{"compound": "TaNbN₂ (tantalum niobium nitride)", "space_group": "Imm2", "system": "1/1 superlattice", "method": "PBE", "directionally averaged hole effective mass (harmonic mean) [m_e]": 0.178}
{"compound": "2H-CuGaO2", "space_group": "P63/mmc", "method": "r2SCAN", "remark": "doubtful", "directionally averaged hole effective mass (harmonic mean) [m_e]": 3.453}
{"compound": "Ga₃AlP₂Sb₂", "space_group": "Cm", "method": "rSCAN", "directionally averaged hole effective mass (harmonic mean) [m_e]": 0.180}
{"compound": "Sc₂In₂AlGaN₆", "space_group": "Pmm2", "system": "1/1 superlattice", "method": "PBE", "directionally averaged hole effective mass (harmonic mean) [m_e]": 0.542}
{"compound": "Cd₃SSe₂", "space_group": "Imm2", "method": "PBEsol", "directionally averaged hole effective mass (harmonic mean) [m_e]": 0.170}
{"compound": "Cd₄S₂TeSe", "space_group": "I-42m", "method": "GLLB-SC", "directionally averaged hole effective mass (harmonic mean) [m_e]": 0.284}
{"compound": "ZrSnSSe₃", "space_group": "P3m1", "system": "1/1 superlattice", "method": "LDA", "remark": "doubtful: the gap is so narrow that the bands may be inverted", "directionally averaged hole effective mass (harmonic mean) [m_e]": 0.458}
{"compound": "HfZrSn2O8", "space_group": "P-1", "system": "1 + 1 superlattice", "method": "mBJ", "directionally averaged hole effective mass (harmonic mean) [m_e]": 2.056}
{"compound": "Sn₂SiGeC₄", "space_group": "P3m1", "system": "3/3 superlattice", "method": "PBEsol+D3(BJ)", "directionally averaged hole effective mass (harmonic mean) [m_e]": 0.414}
{"compound": "ferroelectric LiNbO₃", "method": "PBEsol", "directionally averaged hole effective mass (harmonic mean) [m_e]": 1.855}
{"compound": "In₃Ga₃P₅As", "space_group": "Cm", "system": "1/1 superlattice", "method": "PBE", "directionally averaged hole effective mass (harmonic mean) [m_e]": 0.149}
{"compound": "KTlTeCl₆", "space_group": "R-3m", "system": "2/2 superlattice", "method": "LDA", "directionally averaged hole effective mass (harmonic mean) [m_e]": 1.958}
{"compound": "GaN (gallium nitride)", "space_group": "P6₃/mmc", "method": "PBEsol", "remark": "doubtful: it relaxed to a cell whose proportions differ from the given one's by over 8%", "directionally averaged hole effective mass (harmonic mean) [m_e]": 0.328, "measured": "GaN (hexagonal, P63mc): hole mass 0.6 m_e (298 K)"}
{"compound": "SrTiO₃ (strontium titanium oxide)", "space_group": "P4mm", "method": "PBE", "remark": "doubtful", "directionally averaged hole effective mass (harmonic mean) [m_e]": 1.224}
{"compound": "Mg₂ZnCdTe₄ (magnesium zinc cadmium telluride)", "space_group": "P-4m2", "system": "1/1 superlattice", "method": "PBE", "directionally averaged hole effective mass (harmonic mean) [m_e]": 0.291}
{"compound": "HCaOCl", "space_group": "P63mc", "method": "r2SCAN+D3(BJ)", "directionally averaged hole effective mass (harmonic mean) [m_e]": 1.474}
{"compound": "Tl₂TeCl₆", "space_group": "Fm-3m", "method": "r2SCAN", "directionally averaged hole effective mass (harmonic mean) [m_e]": 2.857}
{"compound": "Na₂MgGeO₄", "space_group": "C2/m", "method": "mBJ", "remark": "doubtful", "directionally averaged hole effective mass (harmonic mean) [m_e]": 1.721}
{"compound": "CsKSn₂P₂ (cesium potassium tin phosphide)", "space_group": "P3m1", "system": "1/1 superlattice", "method": "LAK", "directionally averaged hole effective mass (harmonic mean) [m_e]": 0.447}
{"compound": "Li₂SrTaNbO₇", "space_group": "I4mm", "system": "1/1 superlattice", "method": "PBE", "directionally averaged hole effective mass (harmonic mean) [m_e]": 1.653}
{"compound": "cubic perovskite CsSnCl₃", "method": "PBEsol", "directionally averaged hole effective mass (harmonic mean) [m_e]": 0.060}
{"compound": "Mg₂Zn₂S₃Se", "space_group": "Cm", "system": "2/2 superlattice", "method": "GLLB-SC", "directionally averaged hole effective mass (harmonic mean) [m_e]": 0.567}
{"compound": "AlGaP₂ (aluminum gallium phosphide)", "space_group": "P-4m2", "system": "1/1 superlattice", "method": "revPBE", "directionally averaged hole effective mass (harmonic mean) [m_e]": 0.285}
{"compound": "NaLaTiSnO6", "space_group": "P4mm", "system": "1 + 1 superlattice", "method": "LDA", "remark": "doubtful", "directionally averaged hole effective mass (harmonic mean) [m_e]": 1.711}
{"compound": "TiSi₂C₃", "space_group": "P6₃mc", "method": "LDA", "directionally averaged hole effective mass (harmonic mean) [m_e]": 0.744}
{"compound": "ZnHgHf2O6", "space_group": "R32", "system": "1 + 1 superlattice", "method": "mBJ", "directionally averaged hole effective mass (harmonic mean) [m_e]": 1.849}
{"compound": "Cu2ScGaO4", "space_group": "P-3m1", "system": "1 + 1 superlattice", "method": "LDA+U", "remark": "doubtful", "directionally averaged hole effective mass (harmonic mean) [m_e]": 2.193}
{"compound": "Cs2PtC2", "space_group": "P-3m1", "method": "r2SCAN", "remark": "doubtful", "directionally averaged hole effective mass (harmonic mean) [m_e]": 0.375}
{"compound": "K₂PtS₂ (potassium platinum sulfide)", "space_group": "Immm", "method": "PBEsol", "remark": "doubtful", "directionally averaged hole effective mass (harmonic mean) [m_e]": 1.368}
{"compound": "Zn₂SeTe", "space_group": "P3m1", "method": "PBE", "directionally averaged hole effective mass (harmonic mean) [m_e]": 0.204}
{"compound": "A-type Y₂O₃", "space_group": "P-3m1", "method": "PBE", "directionally averaged hole effective mass (harmonic mean) [m_e]": 0.901}
{"compound": "KNaLi2Te2", "space_group": "Pmma", "system": "1 + 1 superlattice", "method": "LDA", "directionally averaged hole effective mass (harmonic mean) [m_e]": 0.514}